BaCu$_{2}$O$_{2}$ [I4$_{1}$/amd] was studied in an optimally tuned hybrid (PBE-based, with a spin-orbit correction), where its computed lowest direct band gap minus fundamental band gap from the optimally tuned hybrid equals 0.00 eV.
Within band alignment in G0W0 (on r²SCAN's bands), the (011) surface of TlAlI4 [P21/c] (remark: about 0.3 eV less on a face of like energy) is found to have an IP (G0W0) of 8.03 eV and a G0W0 electron affinity of the most stable surface of 2.65 eV.
a (110)-oriented CuSr surface [Pm$\bar{3}$m] was studied in r²SCAN+rVV10, where its γ$_{surf}$ equals 0.61 J/m2.
Within r²SCAN, Ga$_{3}$Ni$_{2}$ [P$\bar{3}$m1] is found to have a magnetization M of 0.00 μB/atom.